{"compound": "RbFeRu2O8", "space_group": "C2/m", "method": "r²SCAN+U", "2p orbital population per O atom (occupied states)": 4.8, "occupied O 2p band center relative to the valence band maximum [eV]": -4.30}
{"compound": "TlIn3Br8", "space_group": "C2/m", "method": "r²SCAN+rVV10", "6s orbital population per Tl atom (occupied states)": 2.0, "occupied Tl 6s band center relative to the valence band maximum [eV]": -3.64, "6p orbital population per Tl atom (occupied states)": 0.7, "5s orbital population per In atom (occupied states)": 1.3, "occupied In 5s band center relative to the valence band maximum [eV]": -3.71, "5p orbital population per In atom (occupied states)": 1.2}
{"compound": "Ag3Au2Zn9", "space_group": "C2/m", "method": "r²SCAN", "4d orbital population per Ag atom (occupied states)": 9.9, "Ag 4d-band center vs. E_F (occupied states) [eV]": -5.26, "5d orbital population per Au atom (occupied states)": 9.8, "Au 5d-band center vs. E_F (occupied states) [eV]": -5.20, "3d orbital population per Zn atom (occupied states)": 10, "Zn 3d-band center vs. E_F (occupied states) [eV]": -7.86}
{"compound": "D03 Fe3Ga", "method": "r²SCAN", "3d orbital population per Fe atom (occupied states)": 6.8, "Fe 3d-band center vs. E_F (occupied states) [eV]": -2.66, "4s orbital population per Ga atom (occupied states)": 1.3, "Ga 4s-band center vs. E_F (occupied states) [eV]": -7.81, "4p orbital population per Ga atom (occupied states)": 2.9, "Ga 4p-band center vs. E_F (occupied states) [eV]": -3.91}
{"compound": "Fe2OF3", "space_group": "Cmcm", "method": "r²SCAN+U", "3d orbital population per Fe atom (occupied states)": 5.9, "occupied Fe 3d band center relative to the valence band maximum [eV]": -5.34, "2p orbital population per O atom (occupied states)": 5.2, "occupied O 2p band center relative to the valence band maximum [eV]": -3.72, "2p orbital population per F atom (occupied states)": 5.7, "occupied F 2p band center relative to the valence band maximum [eV]": -5.89}
{"compound": "La2Ni4AlSi", "space_group": "P-3m1", "method": "r²SCAN", "5d orbital population per La atom (occupied states)": 2.2, "La 5d-band center vs. E_F (occupied states) [eV]": -2.43, "4f orbital population per La atom (occupied states)": 0.2, "La 4f-band center vs. E_F (occupied states) [eV]": -1.75, "3d orbital population per Ni atom (occupied states)": 8.9, "Ni 3d-band center vs. E_F (occupied states) [eV]": -2.01}
{"compound": "Ba3Ag2Ga2", "space_group": "C2/m", "method": "r²SCAN", "4p orbital population per Ga atom (occupied states)": 2.8, "Ga 4p-band center vs. E_F (occupied states) [eV]": -2.06}
{"compound": "BaEuZn2O2Se2", "space_group": "P3m1", "method": "r²SCAN", "5p orbital population per Ba atom (occupied states)": 5.8, "Ba 5p-band center vs. E_F (occupied states) [eV]": -14.05, "5d orbital population per Eu atom (occupied states)": 1.0, "Eu 5d-band center vs. E_F (occupied states) [eV]": -5.10, "4f orbital population per Eu atom (occupied states)": 6.9, "Eu 4f-band center vs. E_F (occupied states) [eV]": -0.23}
{"compound": "Hf2NbCo2", "space_group": "Immm", "method": "r²SCAN", "5d orbital population per Hf atom (occupied states)": 3.0, "Hf 5d-band center vs. E_F (occupied states) [eV]": -2.21, "4d orbital population per Nb atom (occupied states)": 4.5, "Nb 4d-band center vs. E_F (occupied states) [eV]": -2.59, "3d orbital population per Co atom (occupied states)": 7.9, "Co 3d-band center vs. E_F (occupied states) [eV]": -2.21}
{"compound": "Mo3PtCuN", "space_group": "P213", "method": "r²SCAN", "4d orbital population per Mo atom (occupied states)": 5.0, "Mo 4d-band center vs. E_F (occupied states) [eV]": -3.17, "5d orbital population per Pt atom (occupied states)": 8.9, "Pt 5d-band center vs. E_F (occupied states) [eV]": -4.22, "3d orbital population per Cu atom (occupied states)": 9.6, "Cu 3d-band center vs. E_F (occupied states) [eV]": -3.43}
{"compound": "C24H32O5", "space_group": "P1", "method": "r²SCAN+rVV10", "2p orbital population per C atom (occupied states)": 2.8, "occupied C 2p band center relative to the valence band maximum [eV]": -4.83, "1s orbital population per H atom (occupied states)": 0.7, "occupied H 1s band center relative to the valence band maximum [eV]": -5.23, "2p orbital population per O atom (occupied states)": 4.5, "occupied O 2p band center relative to the valence band maximum [eV]": -3.89}
{"compound": "MgHf", "space_group": "R-3m", "method": "r²SCAN", "5d orbital population per Hf atom (occupied states)": 3.2, "Hf 5d-band center vs. E_F (occupied states) [eV]": -1.57}